| crystal | symmetry | case | functional | remark | result |
|---|---|---|---|---|---|
| AgIn2Sn | R3m, #160 | - | SevenNet-l3i5 (machine-learned potential) | - | single-crystal elastic constant C11 31.27 GPa; single-crystal elastic constant C12 69.59 GPa; single-crystal elastic constant C13 32.83 GPa; single-crystal elastic constant C33 35.02 GPa; single-crystal elastic constant C44 -11.66 GPa |
| CoNi3W8 | Pm-3m, #221 | - | SevenNet-l3i5 (machine-learned potential) | - | single-crystal elastic constant C11 172.2 GPa; single-crystal elastic constant C12 190.1 GPa; single-crystal elastic constant C44 29.99 GPa |
| CdSnO2 | P4mm, #99 | cell parameters taken from PbSnO2 | rev-vdW-DF2 | - | single-crystal elastic constant C11 39.15 GPa; single-crystal elastic constant C12 50.55 GPa; single-crystal elastic constant C13 -4.10 GPa; single-crystal elastic constant C33 11.86 GPa; single-crystal elastic constant C44 -21.72 GPa |
| Ru2Cu | Fm-3m, #225 | - | PBE | doubtful: the cell is unstable against strain in DFT | single-crystal elastic constant C11 169.9 GPa; single-crystal elastic constant C12 208.6 GPa; single-crystal elastic constant C44 -158.6 GPa |
| InAlSe3 | P63/mmc, #194 | cell parameters taken from InAlS3 | PBEsol | - | single-crystal elastic constant C11 143.7 GPa; single-crystal elastic constant C12 153.2 GPa; single-crystal elastic constant C13 89.39 GPa; single-crystal elastic constant C33 240.9 GPa; single-crystal elastic constant C44 39.57 GPa |
| Nb3Se4 | P63/m, #176 | cell parameters taken from Nb3Te4 | PET-MAD-S 1.6 (machine-learned potential) | - | single-crystal elastic constant C11 5.89 GPa; single-crystal elastic constant C12 -12.90 GPa; single-crystal elastic constant C13 -4.44 GPa; single-crystal elastic constant C33 96.57 GPa; single-crystal elastic constant C44 34.81 GPa |
| GdScO3 | P3m1, #156 | - | MACE-MPA-0 (machine-learned potential) | - | single-crystal elastic constant C11 222.0 GPa; single-crystal elastic constant C12 142.8 GPa; single-crystal elastic constant C13 92.65 GPa; single-crystal elastic constant C33 162.0 GPa; single-crystal elastic constant C44 70.05 GPa |
| Rb5AuSe3 | P-62m, #189 | cell parameters taken from Rb5AgSe3 | PBE | - | single-crystal elastic constant C11 22.19 GPa; single-crystal elastic constant C12 18.29 GPa; single-crystal elastic constant C13 0.68 GPa; single-crystal elastic constant C33 21.31 GPa; single-crystal elastic constant C44 -2.18 GPa |
| YMoSi | P4/nmm, #129 | - | PBEsol | doubtful: the cell is unstable against strain in DFT | single-crystal elastic constant C11 147.7 GPa; single-crystal elastic constant C12 167.7 GPa; single-crystal elastic constant C13 69.35 GPa; single-crystal elastic constant C33 211.6 GPa; single-crystal elastic constant C44 80.55 GPa |
| Ti | Im-3m, #229 | - | PBE | doubtful: the cell is unstable against strain in DFT | single-crystal elastic constant C11 92.69 GPa; single-crystal elastic constant C12 113.1 GPa; single-crystal elastic constant C44 40.14 GPa |
| delta-ZrH2 | Fm-3m | - | PET-OMat-S (machine-learned potential) | doubtful: the cell is unstable against strain in DFT | single-crystal elastic constant C11 102.9 GPa; single-crystal elastic constant C12 137.2 GPa; single-crystal elastic constant C44 20.31 GPa |
| PtCd2Zn | P4/mmm, #123 | - | SevenNet-l3i5 (machine-learned potential) | - | single-crystal elastic constant C11 95.45 GPa; single-crystal elastic constant C12 105.5 GPa; single-crystal elastic constant C13 94.46 GPa; single-crystal elastic constant C33 167.5 GPa; single-crystal elastic constant C44 25.85 GPa |